{"compound": "monoclinic zirconium tritelluride", "space_group": "P2_1/m", "method": "rev-vdW-DF2", "formation energy [eV/atom]": -0.72}
{"compound": "monoclinic PdSeS", "space_group": "Cm", "method": "r2SCAN+rVV10", "volume [Å³/atom]": 19.4}